Simulation summary

Se1 Sn1, two-dimensional crystal, biaxial strain ε∥ = +1% by DFT-r2SCAN (remark: doubtful: it relaxed to a cell whose proportions differ from the given one's by over 8%) -> E_vac − E_CBM 3.23 eV
Hf1 S1 Se1, two-dimensional crystal by DFT-PBE -> E_vac − E_CBM 4.98 eV
Ga6 S1 Se2 Te3, two-dimensional crystal, uniaxial strain εxx = +3%, x ∥ shortest lattice vector by PBE0 (remark: doubtful) -> E_vac − E_CBM 4.03 eV
Bi1 Sb1 Se4 Sn1, two-dimensional crystal by DFT-PBE (remark: doubtful) -> E_vac − E_CBM 4.98 eV
Mo1 S4 W1, two-dimensional crystal, -0.75% in-plane uniaxial strain perpendicular to the shortest lattice vector by DFT-PBE -> E_vac − E_CBM 3.96 eV
In2SeS, sheet by DFT-PBE (remark: doubtful) -> E_vac − E_CBM 4.72 eV
Bi2 Mn1 S4, two-dimensional crystal by HSEsol -> E_vac − E_CBM 4.52 eV
P, two-dimensional crystal by PBE+D3 -> E_vac − E_CBM 4.32 eV